Y4RhSe3 (Cmcm, orthorhombic); r²SCAN; volume: 24.9 Å³/atom